Relaxed structures from a DFT study of Sn at the coincidence interface of Mo(110) with N-terminated TiN(111)

They can include metastable forms and reference structures, such as a clean host or a free molecule. Learned potentials proposed many of the starting structures, and made any amorphous part.

A periodic cell (Mo82N52SnTi39), relaxed in r2SCAN with the first 40 atoms held:
174
Lattice="7.2762 2.5725 0 -1.819 12.8626 0 -0.2757 -3.5504 21.373" pbc="T T T"
Ti 0.015 -1.74 17.378
Ti 2.944 -1.738 17.407
Ti 1.447 0.794 17.412
Ti 4.363 0.821 17.388
Ti 2.827 3.326 17.446
Ti 5.783 3.336 17.439
Ti 4.052 11.103 17.44
Ti -0.108 3.313 17.484
Ti 4.223 5.902 17.507
Ti -0.28 8.522 17.497
Ti 1.272 5.947 17.57
Ti 2.655 8.497 17.606
Ti 5.615 8.504 17.551
N -0.018 -0.075 18.58
N 2.939 -0.001 18.638
N 1.364 2.379 18.619
N 4.292 2.438 18.578
N 1.493 -2.5 18.743
N 5.896 0.07 18.739
N 2.763 4.922 18.721
N 5.657 4.893 18.734
N -0.099 4.889 18.769
N 4.308 7.502 18.804
N 2.532 10.395 18.79
N 5.403 10.395 18.83
N 1.118 7.726 18.938
Mo 1.327 3.854 20.045
Mo 0.167 -1.526 20.117
Mo 2.932 -1.48 20.129
Mo 4.039 3.883 20.07
Mo 5.771 6.43 20.092
Mo 2.882 6.502 20.074
Mo -0.609 1.146 20.228
Mo 2.06 1.147 20.243
Mo 4.737 1.131 20.185
Mo -0.511 8.806 20.2
Mo 3.935 11.397 20.162
Mo 0.17 6.25 20.304
Mo 4.79 8.903 20.287
Mo 2.164 9.014 20.381
Mo 1.461 3.438 1.003
Mo 4.175 3.443 1.04
Mo 6.898 3.442 1.046
Mo 5.992 6.036 0.966
Mo 0.524 6.056 1.006
Mo 3.249 6.058 0.962
Mo 2.366 8.618 1.018
Mo 5.076 8.64 1.008
Mo 2.336 0.886 1.076
Mo -0.382 8.591 1.097
Mo -1.294 11.187 1.118
Mo 1.441 11.162 1.122
Mo 4.17 11.162 1.109
Mo 3.259 13.769 1.14
Mo -0.38 4.747 3.243
Mo 2.337 4.751 3.244
Mo 0.495 2.178 3.258
Mo 3.223 2.176 3.285
Mo 5.958 2.173 3.294
Mo 5.047 4.753 3.258
Mo 1.458 7.309 3.273
Mo 4.186 7.309 3.264
Mo 0.528 9.876 3.315
Mo 3.265 9.876 3.295
Mo 5.995 9.876 3.29
Mo 5.067 12.45 3.325
Mo -0.402 12.455 3.299
Mo 2.319 12.464 3.329
Mo 6.844 3.428 5.449
Mo 2.305 0.883 5.525
Mo 1.438 3.487 5.455
Mo 4.146 3.466 5.475
Mo 0.521 6.034 5.493
Mo 3.242 6.032 5.493
Mo 5.991 6.031 5.504
Mo -0.392 8.586 5.514
Mo 2.34 8.594 5.503
Mo 5.059 8.598 5.49
Mo -1.317 11.143 5.504
Mo 1.427 11.145 5.505
Mo 4.145 11.158 5.516
Mo 3.239 13.722 5.504
Mo 1.41 -0.523 7.703
Mo 5.917 2.134 7.71
Mo 3.318 2.159 7.705
Mo -0.386 4.829 7.719
Mo 2.358 4.776 7.732
Mo 4.969 4.771 7.745
Mo -1.278 7.319 7.75
Mo 1.467 7.329 7.743
Mo 4.187 7.351 7.72
Sn 0.505 2.133 7.754
Mo 0.494 9.843 7.768
Mo 3.251 9.865 7.765
Mo 2.277 12.41 7.751
Mo 5.013 12.413 7.764
Mo 1.636 0.789 10.045
Mo -0.212 8.449 10.044
Mo 2.68 8.441 10.045
Mo 4.184 11.038 10.031
Mo -1.604 11.059 10.026
Mo 1.301 11.053 10.031
Mo 4.548 0.767 10.056
Mo 2.885 3.297 10.089
Mo 5.873 3.307 10.086
Mo -0.146 3.39 10.108
Mo 1.258 5.881 10.08
Mo 4.196 5.884 10.072
Mo 5.577 8.442 10.056
N 3.033 -0.067 11.302
N 0.099 -0.037 11.284
N 1.391 2.536 11.326
N 4.392 2.54 11.303
N 5.695 5.095 11.339
N -0.197 10.195 11.313
N 2.708 10.175 11.33
N 5.609 10.174 11.344
N 4.17 12.781 11.3
N -0.203 5.086 11.364
N 2.752 5.088 11.355
N 1.234 7.612 11.359
N 4.145 7.623 11.36
Ti 1.525 -0.919 12.519
Ti 2.913 1.682 12.544
Ti 5.864 1.655 12.527
Ti 2.651 11.919 12.535
Ti -0.043 1.674 12.552
Ti 1.33 4.236 12.596
Ti 4.268 4.251 12.584
Ti -0.197 6.772 12.632
Ti 2.729 6.788 12.618
Ti 5.664 6.783 12.607
Ti -1.697 9.339 12.569
Ti 1.227 9.343 12.593
Ti 4.155 9.342 12.607
N 0.073 -1.793 13.734
N 1.466 0.787 13.724
N 4.405 0.785 13.72
N 5.792 3.361 13.735
N -0.111 3.365 13.787
N 2.836 3.364 13.763
N 1.28 5.93 13.82
N 4.218 5.939 13.81
N -0.23 8.484 13.8
N 2.693 8.49 13.819
N 5.62 8.495 13.823
N 1.186 11.064 13.754
N 4.116 11.058 13.778
Ti 0.013 -0.078 14.979
Ti 2.954 -0.087 14.984
Ti 5.88 -0.087 14.996
Ti 1.388 2.483 14.985
Ti 4.346 2.498 14.985
Ti 2.771 5.052 15.037
Ti 5.721 5.054 15.01
Ti -0.282 10.201 15.021
Ti -0.168 5.053 15.073
Ti 1.243 7.629 15.103
Ti 4.171 7.635 15.098
Ti 2.658 10.195 15.053
Ti 5.592 10.205 15.076
N 1.488 -0.924 16.186
N 4.422 -0.925 16.216
N -0.06 1.632 16.209
N 2.886 1.641 16.182
N 5.826 1.646 16.177
N 4.272 4.204 16.241
N 1.321 4.205 16.284
N -0.209 6.772 16.341
N 2.724 6.773 16.343
N 5.664 6.77 16.309
N 1.204 9.35 16.303
N 4.126 9.344 16.338
N -1.739 9.359 16.251

A periodic cell (Mo82N52SnTi39), relaxed in r2SCAN with the first 40 atoms held:
174
Lattice="7.2762 2.5725 0 -1.819 12.8626 0 -0.2757 -3.5504 21.373" pbc="T T T"
Ti 0.015 -1.74 17.378
Ti 2.944 -1.738 17.407
Ti 1.447 0.794 17.412
Ti 4.363 0.821 17.388
Ti 2.827 3.326 17.446
Ti 5.783 3.336 17.439
Ti 4.052 11.103 17.44
Ti -0.108 3.313 17.484
Ti 4.223 5.902 17.507
Ti -0.28 8.522 17.497
Ti 1.272 5.947 17.57
Ti 2.655 8.497 17.606
Ti 5.615 8.504 17.551
N -0.018 -0.075 18.58
N 2.939 -0.001 18.638
N 1.364 2.379 18.619
N 4.292 2.438 18.578
N 1.493 -2.5 18.743
N 5.896 0.07 18.739
N 2.763 4.922 18.721
N 5.657 4.893 18.734
N -0.099 4.889 18.769
N 4.308 7.502 18.804
N 2.532 10.395 18.79
N 5.403 10.395 18.83
N 1.118 7.726 18.938
Mo 1.327 3.854 20.045
Mo 0.167 -1.526 20.117
Mo 2.932 -1.48 20.129
Mo 4.039 3.883 20.07
Mo 5.771 6.43 20.092
Mo 2.882 6.502 20.074
Mo -0.609 1.146 20.228
Mo 2.06 1.147 20.243
Mo 4.737 1.131 20.185
Mo -0.511 8.806 20.2
Mo 3.935 11.397 20.162
Mo 0.17 6.25 20.304
Mo 4.79 8.903 20.287
Mo 2.164 9.014 20.381
Mo 1.468 3.441 1.004
Mo 4.183 3.443 1.032
Mo 6.003 6.037 0.962
Mo 0.536 6.058 0.998
Mo 3.253 6.052 0.97
Mo 2.375 8.616 1.013
Mo 5.083 8.635 1.015
Mo 2.343 0.887 1.076
Mo 6.908 3.438 1.052
Mo -0.378 8.592 1.101
Mo -1.288 11.18 1.108
Mo 1.451 11.166 1.127
Mo 4.181 11.154 1.103
Mo 3.273 13.769 1.144
Mo 2.352 4.752 3.245
Mo 0.506 2.182 3.267
Mo 3.235 2.177 3.274
Mo 5.977 2.177 3.293
Mo -0.354 4.74 3.26
Mo 5.066 4.75 3.257
Mo 1.472 7.31 3.277
Mo 4.197 7.314 3.253
Mo 0.544 9.872 3.309
Mo 3.28 9.877 3.302
Mo 6.014 9.874 3.283
Mo -0.389 12.453 3.297
Mo 2.347 12.452 3.313
Mo 5.074 12.458 3.338
Mo 2.311 0.848 5.455
Mo 1.466 3.464 5.503
Mo 4.188 3.489 5.453
Mo 6.895 3.461 5.483
Mo 0.536 6.029 5.489
Mo 3.273 6.04 5.499
Mo 5.994 6.037 5.489
Mo -0.373 8.588 5.516
Mo 2.364 8.588 5.503
Mo 5.092 8.6 5.496
Mo -1.283 11.146 5.502
Mo 1.436 11.141 5.509
Mo 4.184 11.146 5.505
Mo 3.236 13.737 5.527
Mo 1.392 -0.443 7.724
Sn 3.241 2.116 7.749
Mo 6.046 2.141 7.695
Mo 0.433 2.172 7.736
Mo -0.325 4.792 7.711
Mo 2.38 4.836 7.728
Mo 5.111 4.773 7.738
Mo 1.494 7.338 7.738
Mo 4.233 7.346 7.733
Mo 2.355 12.34 7.721
Mo -1.246 7.309 7.757
Mo 0.516 9.849 7.769
Mo 3.276 9.853 7.764
Mo 5.047 12.416 7.761
Mo 4.597 0.813 10.022
Mo 2.675 8.448 10.05
Mo 5.577 8.442 10.049
Mo -0.214 8.459 10.036
Mo 4.184 11.041 10.034
Mo -1.61 11.063 10.034
Mo 1.288 11.056 10.03
Mo 1.557 0.749 10.083
Mo -0.137 3.319 10.065
Mo 5.846 3.3 10.079
Mo 2.811 3.414 10.119
Mo 1.213 5.88 10.066
Mo 4.185 5.893 10.085
N 0.072 -0.039 11.295
N 3.051 -0.045 11.277
N 1.364 2.536 11.329
N 4.346 2.537 11.315
N 5.693 5.099 11.339
N -0.198 10.194 11.316
N 2.702 10.186 11.324
N 5.605 10.174 11.34
N 4.142 12.789 11.295
N -0.218 5.067 11.359
N 2.724 5.109 11.361
N 1.23 7.613 11.352
N 4.141 7.625 11.361
Ti 1.528 -0.925 12.524
Ti 2.896 1.671 12.535
Ti 5.856 1.669 12.53
Ti 2.631 11.927 12.533
Ti -0.068 1.687 12.569
Ti 1.317 4.225 12.594
Ti 4.264 4.244 12.576
Ti -0.2 6.775 12.616
Ti 2.724 6.783 12.631
Ti 5.651 6.796 12.611
Ti -1.709 9.342 12.56
Ti 1.226 9.343 12.595
Ti 4.146 9.348 12.605
N 0.062 -1.791 13.731
N 1.457 0.786 13.723
N 4.401 0.788 13.721
N 5.777 3.362 13.739
N -0.121 3.371 13.792
N 2.827 3.363 13.761
N 1.269 5.932 13.819
N 4.21 5.935 13.811
N -0.237 8.488 13.797
N 2.688 8.488 13.815
N 5.614 8.501 13.821
N 1.179 11.065 13.755
N 4.111 11.062 13.774
Ti 0.01 -0.075 14.978
Ti 2.95 -0.085 14.983
Ti 5.877 -0.091 15.001
Ti 1.382 2.483 14.989
Ti 4.335 2.498 14.982
Ti 2.762 5.055 15.035
Ti 5.711 5.055 15.01
Ti -0.287 10.204 15.018
Ti 2.652 10.2 15.045
Ti -0.174 5.057 15.076
Ti 1.238 7.632 15.105
Ti 4.164 7.636 15.097
Ti 5.59 10.205 15.074
N 1.484 -0.924 16.185
N 4.419 -0.923 16.216
N -0.066 1.633 16.211
N 2.882 1.64 16.182
N 5.823 1.647 16.175
N 4.268 4.203 16.24
N -1.74 9.359 16.249
N 1.319 4.207 16.285
N -0.211 6.773 16.341
N 2.721 6.774 16.344
N 5.659 6.771 16.308
N 4.123 9.345 16.337
N 1.202 9.352 16.302

A periodic cell (Mo82N52SnTi39), relaxed in r2SCAN with the first 40 atoms held:
174
Lattice="7.2762 2.5725 0 -1.819 12.8626 0 -0.2757 -3.5504 21.373" pbc="T T T"
Ti 0.015 -1.74 17.378
Ti 2.944 -1.738 17.407
Ti 1.447 0.794 17.412
Ti 4.363 0.821 17.388
Ti 2.827 3.326 17.446
Ti 5.783 3.336 17.439
Ti 4.052 11.103 17.44
Ti -0.108 3.313 17.484
Ti 4.223 5.902 17.507
Ti -0.28 8.522 17.497
Ti 1.272 5.947 17.57
Ti 2.655 8.497 17.606
Ti 5.615 8.504 17.551
N -0.018 -0.075 18.58
N 2.939 -0.001 18.638
N 1.364 2.379 18.619
N 4.292 2.438 18.578
N 1.493 -2.5 18.743
N 5.896 0.07 18.739
N 2.763 4.922 18.721
N 5.657 4.893 18.734
N -0.099 4.889 18.769
N 4.308 7.502 18.804
N 2.532 10.395 18.79
N 5.403 10.395 18.83
N 1.118 7.726 18.938
Mo 1.327 3.854 20.045
Mo 0.167 -1.526 20.117
Mo 2.932 -1.48 20.129
Mo 4.039 3.883 20.07
Mo 5.771 6.43 20.092
Mo 2.882 6.502 20.074
Mo -0.609 1.146 20.228
Mo 2.06 1.147 20.243
Mo 4.737 1.131 20.185
Mo -0.511 8.806 20.2
Mo 3.935 11.397 20.162
Mo 0.17 6.25 20.304
Mo 4.79 8.903 20.287
Mo 2.164 9.014 20.381
Mo 1.468 3.441 1.011
Mo 4.182 3.446 1.034
Mo 6.907 3.442 1.044
Mo 5.999 6.036 0.966
Mo 0.536 6.064 0.994
Mo 3.252 6.058 0.967
Mo 2.373 8.623 1.013
Mo 5.08 8.638 1.016
Mo 2.34 0.888 1.072
Mo -0.376 8.594 1.099
Mo -1.287 11.186 1.113
Mo 1.446 11.17 1.127
Mo 4.18 11.161 1.104
Mo 3.268 13.777 1.145
Mo -0.364 4.754 3.245
Mo 2.347 4.757 3.244
Mo 5.068 4.755 3.249
Mo 4.189 7.323 3.246
Mo 0.512 2.181 3.268
Mo 3.234 2.182 3.285
Mo 5.978 2.182 3.295
Mo 1.473 7.31 3.283
Mo 0.541 9.879 3.309
Mo 3.273 9.883 3.3
Mo 6.009 9.881 3.285
Mo -0.401 12.473 3.314
Mo 2.34 12.463 3.315
Mo 5.079 12.458 3.326
Mo 4.15 3.452 5.445
Mo 2.35 0.88 5.501
Mo 1.445 3.47 5.483
Mo 6.879 3.474 5.519
Mo 0.528 6.037 5.491
Mo 3.278 6.034 5.505
Mo 6.015 6.069 5.455
Mo -0.381 8.599 5.514
Mo 2.344 8.602 5.497
Mo 5.081 8.612 5.49
Mo -1.284 11.153 5.499
Mo 1.428 11.161 5.509
Mo 4.164 11.161 5.511
Mo 3.252 13.728 5.502
Mo 1.397 -0.442 7.721
Mo 5.994 2.067 7.682
Mo 0.693 2.211 7.746
Mo 3.267 2.171 7.715
Mo -0.338 4.787 7.716
Mo 2.312 4.816 7.725
Mo 1.464 7.342 7.732
Mo 4.166 7.4 7.724
Mo 2.291 12.415 7.745
Sn 5.139 4.755 7.764
Mo -1.264 7.31 7.757
Mo 0.502 9.859 7.768
Mo 3.256 9.88 7.757
Mo 5.03 12.415 7.761
Mo 2.673 8.443 10.046
Mo -0.211 8.455 10.039
Mo 4.178 11.031 10.034
Mo -1.6 11.071 10.031
Mo 1.301 11.056 10.021
Mo 1.547 0.744 10.078
Mo 4.56 0.767 10.052
Mo -0.111 3.319 10.104
Mo 2.839 3.308 10.073
Mo 5.846 3.3 10.071
Mo 1.236 5.878 10.066
Mo 4.169 5.918 10.1
Mo 5.594 8.438 10.066
N 3.034 -0.058 11.287
N 0.046 -0.049 11.307
N 1.386 2.529 11.329
N 4.349 2.537 11.311
N 2.731 5.074 11.344
N 5.694 5.088 11.348
N -0.195 10.193 11.314
N 2.704 10.176 11.328
N 5.604 10.174 11.344
N 4.164 12.779 11.298
N -0.205 5.071 11.364
N 1.23 7.607 11.354
N 4.144 7.626 11.359
Ti 1.525 -0.929 12.526
Ti 2.894 1.673 12.545
Ti 5.85 1.658 12.515
Ti 2.641 11.921 12.533
Ti -0.06 1.681 12.574
Ti 1.311 4.235 12.595
Ti 4.271 4.243 12.579
Ti -0.204 6.773 12.62
Ti 2.727 6.777 12.609
Ti 5.657 6.785 12.617
Ti -1.709 9.341 12.562
Ti 1.226 9.339 12.594
Ti 4.147 9.337 12.614
N 0.064 -1.797 13.734
N 1.455 0.782 13.724
N 4.4 0.782 13.721
N 5.778 3.356 13.741
N -0.117 3.365 13.791
N 2.83 3.363 13.763
N 1.275 5.933 13.818
N 4.21 5.934 13.808
N -0.235 8.485 13.798
N 2.688 8.484 13.817
N 5.617 8.494 13.822
N 1.18 11.062 13.755
N 4.111 11.054 13.776
Ti 0.007 -0.08 14.978
Ti 2.948 -0.087 14.982
Ti 5.877 -0.093 14.999
Ti 1.384 2.48 14.989
Ti 4.338 2.491 14.987
Ti 2.767 5.052 15.037
Ti 5.712 5.053 15.008
Ti -0.283 10.196 15.024
Ti -0.171 5.051 15.072
Ti 1.241 7.63 15.103
Ti 4.166 7.632 15.094
Ti 2.652 10.198 15.051
Ti 5.592 10.202 15.076
N 1.484 -0.927 16.185
N 4.418 -0.924 16.216
N -0.065 1.631 16.211
N 2.881 1.638 16.183
N 5.824 1.645 16.177
N 4.269 4.202 16.24
N -1.741 9.358 16.25
N 1.319 4.206 16.285
N -0.209 6.77 16.34
N 2.722 6.772 16.343
N 5.66 6.77 16.309
N 1.204 9.349 16.303
N 4.123 9.344 16.337

A periodic cell (Mo82N52SnTi39), relaxed in r2SCAN with the first 40 atoms held:
174
Lattice="7.2762 2.5725 0 -1.819 12.8626 0 -0.2757 -3.5504 21.373" pbc="T T T"
Ti 0.015 -1.74 17.378
Ti 2.944 -1.738 17.407
Ti 1.447 0.794 17.412
Ti 4.363 0.821 17.388
Ti 2.827 3.326 17.446
Ti 5.783 3.336 17.439
Ti 4.052 11.103 17.44
Ti -0.108 3.313 17.484
Ti 4.223 5.902 17.507
Ti -0.28 8.522 17.497
Ti 1.272 5.947 17.57
Ti 2.655 8.497 17.606
Ti 5.615 8.504 17.551
N -0.018 -0.075 18.58
N 2.939 -0.001 18.638
N 1.364 2.379 18.619
N 4.292 2.438 18.578
N 1.493 -2.5 18.743
N 5.896 0.07 18.739
N 2.763 4.922 18.721
N 5.657 4.893 18.734
N -0.099 4.889 18.769
N 4.308 7.502 18.804
N 2.532 10.395 18.79
N 5.403 10.395 18.83
N 1.118 7.726 18.938
Mo 1.327 3.854 20.045
Mo 0.167 -1.526 20.117
Mo 2.932 -1.48 20.129
Mo 4.039 3.883 20.07
Mo 5.771 6.43 20.092
Mo 2.882 6.502 20.074
Mo -0.609 1.146 20.228
Mo 2.06 1.147 20.243
Mo 4.737 1.131 20.185
Mo -0.511 8.806 20.2
Mo 3.935 11.397 20.162
Mo 0.17 6.25 20.304
Mo 4.79 8.903 20.287
Mo 2.164 9.014 20.381
Mo 1.477 3.442 1.002
Mo 4.188 3.444 1.033
Mo 6.914 3.441 1.046
Mo 6.007 6.03 0.97
Mo 0.54 6.052 1.004
Mo 3.263 6.055 0.963
Mo 2.378 8.616 1.017
Mo 5.091 8.633 1.009
Mo 2.351 0.884 1.082
Mo -0.368 8.586 1.095
Mo -1.278 11.181 1.114
Mo 1.454 11.159 1.117
Mo 4.189 11.157 1.108
Mo 3.278 13.771 1.144
Mo -0.346 4.743 3.248
Mo 0.523 2.179 3.267
Mo 3.244 2.181 3.286
Mo 5.984 2.177 3.284
Mo 2.375 4.742 3.261
Mo 5.075 4.751 3.26
Mo 1.488 7.308 3.267
Mo 4.209 7.312 3.256
Mo 0.547 9.88 3.321
Mo 3.292 9.873 3.296
Mo 6.027 9.873 3.289
Mo 2.358 12.45 3.308
Mo 5.098 12.447 3.32
Mo -0.372 12.456 3.299
Mo 2.359 0.88 5.492
Mo 1.46 3.471 5.482
Mo 4.209 3.463 5.506
Mo 6.933 3.48 5.462
Mo 0.563 6.028 5.494
Mo 3.282 6.033 5.494
Mo 6.017 6.039 5.496
Mo -0.34 8.576 5.502
Mo 2.379 8.586 5.5
Mo 5.112 8.593 5.495
Mo 1.465 11.143 5.505
Mo 4.19 11.14 5.508
Mo -1.291 11.157 5.523
Mo 3.237 13.701 5.462
Mo 1.499 -0.454 7.707
Mo 3.157 2.142 7.711
Mo 0.564 2.184 7.735
Mo -0.284 4.787 7.723
Mo 2.427 4.791 7.72
Mo 5.123 4.841 7.745
Mo 1.519 7.328 7.74
Mo 4.255 7.352 7.723
Mo 5.123 12.344 7.737
Mo 2.33 12.416 7.737
Sn 5.971 2.108 7.756
Mo -1.225 7.294 7.755
Mo 0.55 9.848 7.763
Mo 3.293 9.859 7.767
Mo 2.669 8.448 10.036
Mo -0.213 8.46 10.037
Mo 4.175 11.045 10.034
Mo -1.587 11.087 10.011
Mo 1.297 11.061 10.031
Mo 1.54 0.743 10.071
Mo 4.485 0.763 10.073
Mo -0.152 3.33 10.083
Mo 2.837 3.312 10.065
Mo 5.801 3.426 10.147
Mo 1.22 5.88 10.057
Mo 4.145 5.892 10.074
Mo 5.569 8.45 10.053
N 0.043 -0.051 11.308
N 3.016 -0.056 11.303
N 1.368 2.541 11.322
N 4.33 2.536 11.323
N 1.227 7.61 11.349
N -0.223 10.207 11.3
N 2.702 10.179 11.324
N 5.601 10.182 11.335
N 4.153 12.8 11.285
N -0.219 5.072 11.358
N 2.712 5.082 11.352
N 5.661 5.133 11.354
N 4.135 7.629 11.355
Ti 1.515 -0.913 12.534
Ti -0.071 1.676 12.545
Ti 5.843 1.654 12.527
Ti 2.639 11.921 12.532
Ti 2.878 1.685 12.552
Ti 1.307 4.241 12.595
Ti 4.253 4.236 12.583
Ti -0.21 6.779 12.616
Ti 2.72 6.786 12.615
Ti 5.649 6.786 12.62
Ti -1.72 9.343 12.562
Ti 1.213 9.346 12.583
Ti 4.143 9.346 12.608
N 0.059 -1.791 13.733
N 1.444 0.789 13.726
N 4.393 0.786 13.723
N 5.772 3.362 13.738
N -0.126 3.366 13.792
N 2.818 3.368 13.768
N 1.265 5.937 13.817
N 4.201 5.936 13.81
N -0.241 8.49 13.795
N 2.681 8.492 13.812
N 5.611 8.497 13.817
N 1.172 11.066 13.752
N 4.103 11.06 13.776
Ti -0.001 -0.073 14.978
Ti 2.948 -0.086 14.985
Ti 5.874 -0.089 14.998
Ti 1.374 2.483 14.99
Ti 4.331 2.499 14.989
Ti 2.756 5.058 15.039
Ti 5.704 5.057 15.008
Ti -0.29 10.2 15.023
Ti 2.647 10.199 15.046
Ti -0.178 5.061 15.078
Ti 1.235 7.631 15.099
Ti 4.161 7.638 15.098
Ti 5.584 10.207 15.068
N 1.481 -0.924 16.184
N 4.417 -0.925 16.215
N -0.07 1.633 16.211
N 2.877 1.64 16.183
N 5.819 1.646 16.176
N 4.266 4.206 16.241
N -1.743 9.359 16.25
N 1.315 4.206 16.284
N -0.213 6.775 16.341
N 2.719 6.775 16.343
N 5.657 6.773 16.308
N 4.122 9.346 16.337
N 1.201 9.351 16.299

A periodic cell (Mo82N52SnTi39), relaxed in r2SCAN with the first 40 atoms held:
174
Lattice="7.2762 2.5725 0 -1.819 12.8626 0 -0.2757 -3.5504 21.373" pbc="T T T"
Ti 0.015 -1.74 17.378
Ti 2.944 -1.738 17.407
Ti 1.447 0.794 17.412
Ti 4.363 0.821 17.388
Ti 2.827 3.326 17.446
Ti 5.783 3.336 17.439
Ti 4.052 11.103 17.44
Ti -0.108 3.313 17.484
Ti 4.223 5.902 17.507
Ti -0.28 8.522 17.497
Ti 1.272 5.947 17.57
Ti 2.655 8.497 17.606
Ti 5.615 8.504 17.551
N -0.018 -0.075 18.58
N 2.939 -0.001 18.638
N 1.364 2.379 18.619
N 4.292 2.438 18.578
N 1.493 -2.5 18.743
N 5.896 0.07 18.739
N 2.763 4.922 18.721
N 5.657 4.893 18.734
N -0.099 4.889 18.769
N 4.308 7.502 18.804
N 2.532 10.395 18.79
N 5.403 10.395 18.83
N 1.118 7.726 18.938
Mo 1.327 3.854 20.045
Mo 0.167 -1.526 20.117
Mo 2.932 -1.48 20.129
Mo 4.039 3.883 20.07
Mo 5.771 6.43 20.092
Mo 2.882 6.502 20.074
Mo -0.609 1.146 20.228
Mo 2.06 1.147 20.243
Mo 4.737 1.131 20.185
Mo -0.511 8.806 20.2
Mo 3.935 11.397 20.162
Mo 0.17 6.25 20.304
Mo 4.79 8.903 20.287
Mo 2.164 9.014 20.381
Mo 1.466 3.445 1.006
Mo 4.181 3.448 1.033
Mo 6.902 3.446 1.04
Mo 5.998 6.04 0.973
Mo 0.529 6.063 1.002
Mo 3.251 6.06 0.966
Mo 2.369 8.623 1.02
Mo 5.08 8.647 1.003
Mo 2.338 0.895 1.077
Mo -0.378 8.599 1.097
Mo -1.291 11.193 1.117
Mo 1.445 11.172 1.121
Mo 4.178 11.165 1.107
Mo 3.266 13.778 1.142
Mo -0.371 4.757 3.244
Mo 2.354 4.762 3.237
Mo 4.19 7.33 3.25
Mo 0.508 2.189 3.268
Mo 3.237 2.189 3.288
Mo 5.96 2.197 3.308
Mo 5.067 4.756 3.258
Mo 1.463 7.324 3.265
Mo 0.533 9.887 3.312
Mo 3.271 9.889 3.298
Mo 6.009 9.88 3.298
Mo -0.397 12.471 3.3
Mo 2.337 12.469 3.316
Mo 5.075 12.462 3.322
Mo 2.339 0.884 5.498
Mo 1.426 3.46 5.455
Mo 4.15 3.489 5.509
Mo 6.895 3.465 5.487
Mo 0.544 6.036 5.501
Mo 5.999 6.045 5.49
Mo 3.29 6.076 5.453
Mo -0.395 8.611 5.508
Mo 2.345 8.615 5.495
Mo 5.071 8.615 5.493
Mo -1.307 11.168 5.503
Mo 1.422 11.168 5.509
Mo 4.153 11.173 5.514
Mo 3.257 13.736 5.5
Mo 1.371 -0.436 7.725
Mo 3.285 2.092 7.695
Mo 0.578 2.209 7.74
Mo 5.956 2.151 7.699
Mo -0.4 4.827 7.713
Mo 5.26 4.804 7.74
Mo -1.293 7.326 7.747
Mo 4.199 7.347 7.722
Mo 1.413 7.404 7.729
Mo 2.277 12.419 7.747
Sn 2.43 4.791 7.772
Mo 0.489 9.876 7.762
Mo 3.253 9.87 7.764
Mo 5.013 12.431 7.762
Mo 4.569 0.781 10.048
Mo -0.215 8.454 10.042
Mo 4.181 11.038 10.031
Mo -1.594 11.066 10.021
Mo 1.292 11.052 10.028
Mo 1.589 0.742 10.076
Mo -0.134 3.321 10.071
Mo 2.838 3.283 10.08
Mo 5.829 3.304 10.076
Mo 1.241 5.89 10.086
Mo 4.213 5.894 10.105
Mo 2.687 8.432 10.055
Mo 5.584 8.444 10.051
N 3.05 -0.066 11.294
N 0.062 -0.043 11.288
N 1.369 2.529 11.33
N 4.345 2.533 11.313
N -0.205 5.063 11.347
N 5.701 5.084 11.345
N -0.197 10.19 11.316
N 2.704 10.175 11.327
N 5.604 10.171 11.342
N 4.17 12.779 11.297
N 2.747 5.074 11.366
N 1.233 7.606 11.352
N 4.149 7.624 11.362
Ti 1.523 -0.927 12.516
Ti 2.897 1.671 12.533
Ti 5.857 1.651 12.529
Ti 2.642 11.919 12.533
Ti -0.059 1.675 12.568
Ti 1.325 4.232 12.597
Ti 4.264 4.243 12.593
Ti -0.198 6.766 12.61
Ti 2.73 6.776 12.625
Ti 5.653 6.787 12.609
Ti -1.702 9.337 12.566
Ti 1.225 9.332 12.597
Ti 4.15 9.339 12.609
N 0.068 -1.796 13.734
N 1.458 0.779 13.723
N 4.4 0.779 13.723
N 5.782 3.355 13.738
N -0.115 3.365 13.79
N 2.828 3.357 13.766
N 1.274 5.93 13.818
N 4.216 5.933 13.811
N -0.233 8.481 13.799
N 2.691 8.485 13.817
N 5.621 8.495 13.821
N 1.183 11.058 13.752
N 4.111 11.055 13.776
Ti 0.007 -0.079 14.978
Ti 2.95 -0.089 14.983
Ti 5.88 -0.095 15
Ti 1.384 2.477 14.989
Ti 4.339 2.492 14.984
Ti 2.767 5.051 15.035
Ti 5.716 5.051 15.01
Ti -0.284 10.199 15.023
Ti -0.17 5.051 15.074
Ti 1.241 7.628 15.102
Ti 4.168 7.631 15.094
Ti 2.657 10.194 15.053
Ti 5.591 10.204 15.073
N 1.485 -0.925 16.185
N 4.42 -0.925 16.215
N -0.064 1.63 16.211
N 2.884 1.638 16.183
N 5.823 1.643 16.177
N 4.269 4.201 16.241
N 1.32 4.205 16.284
N -0.209 6.77 16.34
N 2.723 6.772 16.344
N 5.661 6.77 16.308
N 1.203 9.35 16.301
N 4.126 9.342 16.337
N -1.739 9.357 16.25
